OC(O)CC(O)O on Ir(100) / rev-vdW-DF2 / minimum adsorbate–surface O–Ir distance: 2.10 Å / minimum adsorbate–surface C–Ir distance: 2.08 Å / longest oxygen-carbon bond length in the adsorbate: 1.44 Å / length of the C–C bond in the adsorbed state: 1.50 Å